Calculated properties

Crystal & System & Method & Remark & Result \\
\hline
electron-induced ion-pair dissociation of gaseous GeCl3(OAc) into the GeCl3⁻ anion and a rearranged OAc⁺ cation & - & ωB97M-V//ωB97X-D3(BJ) & not checked against measurements & thermodynamic threshold energy at 0 K 7.53 eV \\
surface step Rh(CH2CHCH2)(CO)2* + O* → Rh(CO)2* + CH2CH(CH2)O* on the (211) face of rhodium & - & optB88-vdW//rev-vdW-DF2 & this method puts whole depositions too far uphill & ΔE_rxn (species adsorbed separately) 1.01 eV \\
gas-phase reaction ZnMe2 + H2S → ZnMe(SH) + CH4 & - & r2SCAN-D4//PBE0-D3(BJ) & not checked against measurements & molar enthalpy of reaction, Δ_rH_m, at 298 K -114.4 kJ mol⁻¹ \\
Si4O5N2/Si(001) interface & Si dangling bond (backed by three Si, a model of the Pb1 centre) near the interface, 1.0 Å into the Si from interface 2, total charge +1, reaction: Si-H + H in a bond of the channel → bare Si + H2 & r2SCAN meta-GGA & one path at one site in one model; the H2 is bound to the site; the same calculation in HSE06 missed its lab check & transition-state energy relative to the isolated neutral dangling bond, gas-phase H2 and a hole at the Si valence-band maximum 0.71 eV; final-state energy minus the summed energies of the lone neutral dangling bond, gas-phase H2 and a hole at the Si valence band edge 0.29 eV \\